{"formula": "BaLaAu4", "sg": "I-4m2", "xc": "HSE06", "theoretical band gap [eV]": 0.00}
{"formula": "RhPtPd2Ga2", "sg": "Pmc21", "xc": "r2SCAN", "E_f [eV/atom]": -0.60}
{"formula": "In2CrMnO6", "sg": "P1", "xc": "optB88-vdW", "maximum atom-resolved spin moment [μ_B]": 3.666}
{"formula": "Sc2TiZn3(110)", "sg": "P4/mmm", "case": "9.1 Å film", "xc": "GAM", "remark": "doubtful: it includes the strain energy of another functional's geometry", "surface energy γ [J/m²]": 1.69}
{"formula": "Al7P2As5", "sg": "Imm2", "case": "Va(As)[0] (site 3 of 3), 28-atom cell, from the pure elements", "xc": "PET-OMat-S+D3(BJ) (machine-learned potential)", "ΔEf [eV]": 3.72}
{"formula": "tetragonal antiperovskite Li2HOCl", "case": "2D sheet, 2 layers", "xc": "r²SCAN+D3(BJ)", "remark": "doubtful", "E_vac − E_VBM [eV]": 8.95}
{"formula": "Rb2NaScBr6", "sg": "I4/m", "case": "neutral H interstitial, 30-atom cell", "xc": "GAM", "total magnetization of the cell [μ_B]": 1}
{"formula": "TaPtSi", "sg": "F-43m", "xc": "LDA", "mean density of states in a window of roughly ±0.4 eV centred on EF [states/eV per atom]": 1.036}